DFT results

* triclinic ordered GeSe0.75S0.25 (P-1), interstitial argon atom, ordered phase of the alloy: HSE06 (remark: the guest may have taken a host atom's site; this charge state isn't settled) Ar–Se nearest-neighbour bond length for charge +2 2.89 Å, Ar–Ge nearest-neighbour bond length for charge 0 3.00 Å